Calculated properties

Compound & Symmetry & System & Functional & Remark & Result \\
\hline
F_O in a-InGaZnO4 (cooling rate 270 K/ps) & - & on a fourfold-coordinated O site with Zn (1.89, 1.95, 2.10 Å) and In (2.17 Å) neighbors in the pristine host & HSE06 hybrid DFT & a learned potential made the glass; not checked against measurements; one site in one model & Fermi level, counted upwards from the conduction band minimum, at which the ion takes two electrons and parts into a neutral O vacancy and a distant ion (charge +1) 0.41 eV \\
Ir(CH2CHCH2)(CH2CHCH) adsorbed on Ir(100) & - & - & rev-vdW-DF2 & this method missed its lab check & formation energy, ΔE_form, using solid Ir, CH4 gas and H2 gas as references 3.80 eV \\
the reaction Ru(EtCp)2* + O* → Ru(cyclo[C(CH2CH2)CHCHCHCH])(EtCp)* + OH* on Ru(10-11) & - & - & harmonic transition-state theory on RPBE//rev-vdW-DF2 & an adsorbate's ring lies on the surface, and has nearly left its metal & log₁₀(k_−1/s⁻¹), reverse step, per site with θ = 1 for each reacting adsorbate, T = 300 °C -11.2 \\
cubic Y2O3 & Ia-3 & interstitial O, net spin 0 μB at charge 0 and 1 μB at charge -1, in a metastable form at charge 0 & DD-r²SCAN & a lower electronic state was found; one charge is never the lowest (negative U); one vibration describes it poorly; the host also self-traps holes; from an extrapolated curve; such barriers missed their lab check, and real ones can be far lower & Marcus barrier for hole capture in charge state -1 0.09 eV \\
bond-breaking step Si2H6* → SiH3SiH2* + H* on fluorine-precovered molybdenum (321), 10.8 F nm⁻² & - & simulation cell of 1.11 nm² in the surface plane & harmonic transition-state theory on optB88-vdW//rev-vdW-DF2 & the same calculation in rev-vdW-DF2 missed its lab check on clean surfaces' barriers; the saddle is mainly another motion than the bond's breaking & log10 of the reactive sticking probability at 300 °C, assuming no blocking by the layer 0.0 \\
wurtzite Ga0.67Sc0.33N(0001) capacitor with B-terminated ZrB2(0001) electrodes under short-circuit boundary conditions & - & 8 cation planes thick, ordered alloy with zigzag chains of the rarer cation, AlB2-type ZrB2 strained to fit the film, abrupt single-domain model, at the interface that the polarization points away from & r²SCAN+rVV10 & not checked against measurements & density of atomic contacts across the interface between film-side Sc and electrode-side Zr 3.5 per nm²; shortest Sc(film)–Zr(electrode) distance 3.61 Å; average Sc–Zr contact length (Sc in the film, Zr in the electrode) 3.61 Å \\
reaction [Ba(H2O)9]²⁺ + HO2⁻ ⇌ [Ba(HO2)(H2O)8]⁺ + H2O in aqueous solution & - & ligand, in any protonation state: peroxide & LC-ωPBE-D3(BJ)/SMD//B3LYP-D4 with no outer waters & the same calculation in ωB97M-V/SMD missed its lab check; the method's mean absolute error on like measurements is 10.4 log units & decadic logarithm of the complexation constant at 25 °C 4.4 \\
Cl-terminated Si0.5Ge0.5(100)-(2×1) with one Cl per dimer atom & - & etch step (*Ge)2SiCl2 + Cl2(g) → (*Ge)SiCl3 + *GeCl (Cl2 breaking the Si-Ge back bond; once the site has reacted with 1 Cl2), site: Si, initial bonds: Cl 2.03 Å, Cl 2.09 Å, Ge 2.37 Å, Ge 2.43 Å, bond broken: 2.43 Å, cell area: 1.22 nm² & transition-state theory on rev-vdW-DF2//r²SCAN+rVV10 & r2SCAN+rVV10 missed its lab check on barriers; a lower path may exist; includes the strain of a crowded layer; one random arrangement of the alloy & log10 of the reaction rate per free site in s⁻¹ from the gas phase at 1 Torr and 25 °C -1.6; log10 of the reaction rate per free site in s⁻¹ from the gas phase at 1 Torr and 250 °C 0.0; log10 of the reaction rate per free site in s⁻¹ from the gas phase at 1 Torr and 600 °C 1.0; log10 of the forward rate constant (s⁻¹) at 25 °C, starting from the adsorbed reactant 4.9; log10 of the forward rate constant (s⁻¹) at 250 °C, starting from the adsorbed reactant 7.9 \\
bcc wolfram & - & vacancy-assisted diffusion of substitutional nickel on tungsten sites, path: the lowest for long-range travel & r2SCAN meta-GGA & the same calculation in PBEsol missed its lab check & lowest principal value of the migration dipole tensor, P_saddle − ⟨P_ground⟩ with the ground state averaged over its orientations (positive when it dilates the lattice) -4.7 eV; intermediate principal component of the activation elastic dipole, saddle point minus orientation-averaged ground state (positive if it expands the crystal) 2.4 eV; max. principal value of the migration dipole tensor, transition state minus orientational average of the ground state (> 0 for expansion) 2.8 eV \\
sapphire (aluminum(III) oxide) & - & germanium–magnesium defect pair (Ge_Al–Mg_Al), ground-state configuration in each charge state & DD-r²SCAN & not checked against measurements & lowest eigenvalue of the elastic dipole tensor in charge state 0 (positive for lattice expansion) 7.5 eV; intermediate eigenvalue of the elastic dipole tensor in charge state 0 (positive for lattice expansion) 9.0 eV; largest principal value of the elastic dipole tensor in charge state 0 (positive for lattice expansion) 9.0 eV \\
the gas-phase dissociative ionization e⁻ + SeCl(NHtBu) → Se(NHtBu)⁺ + Cl + 2 e⁻ & - & - & ωB97M-V//ωB97X-D3(BJ) & not checked against measurements & thermodynamic threshold energy at 0 K 10.32 eV \\
regular Si-Si bond plus N near the Si4O5N2-on-Si(001) interface & - & a-Si4O5N2 side of interface 2, d = 0.1 Å & HSE06 hybrid DFT & one site in one model; this method missed its lab check & isotropic Si-29 hyperfine coupling constant of the atom with the largest spin density, charge state 0 -345.2 MHz \\
clean GaP(110) surface & - & etch step (*P)2(*PF)GaF → the surface without it + GaF(g) (GaF leaving; once the site has reacted with 1 F2), lateral cell area of 1.25 nm² & HSE06-D3(BJ)//r²SCAN+rVV10 & not checked against measurements & reaction energy to the separated products 3.22 eV; desorption energy of the gaseous reaction product 1.21 eV \\
SnF4(001) & - & reaction Sn(dmae)* + 3 F* → Sn vacancy + SnF3(dmae)(g) (dmae = 2-dimethylaminoethoxide) at a top Sn atom (originally bonded to 6 F), 1.65 nm² cell & rev-vdW-DF2//r²SCAN+rVV10 & not checked against measurements & energy to desorb the etch product 4.07 eV \\
protonolysis reaction Al(C2H5)3(g) + PH3(g) → Al(C2H5)2(PH2)(g) + C2H6(g) & - & - & ωB97X-D3(BJ) & - & entropy of activation at 298 K with respect to the free reactants (singlet channel, 1 bar standard state) -154.8 J/(mol K); ΔE_ZPE (singlet TS minus separated reactants) 4.1 kJ mol⁻¹ \\
amorphous 1:2:1 indium-gallium-zinc oxide & - & Ga atom (bonded to 4 O; 3.75 Å from the defect) at interstitial H (charge -1; as a hydroxyl; nearest metals Zn at 2.3 Å, Zn at 2.4 Å, Zn at 2.6 Å, Ga at 2.8 Å and Ga at 3.5 Å) & r2SCAN meta-GGA & not checked against measurements; a learned potential made the glass; metals trap two of the electrons, and in HSE06 such forms are almost never as stable as charge +1; includes a lasting rearrangement of the glass; without the cell's charged background, about 0.2 eV higher per unit of positive charge; with the core hole its sign may differ & initial-state chemical shift of the Ga 1s binding energy from its mean in the defect-free film 0.80 eV; initial-state Ga 1s core-level binding energy shift relative to the same atom in the defect-free structure 0.28 eV \\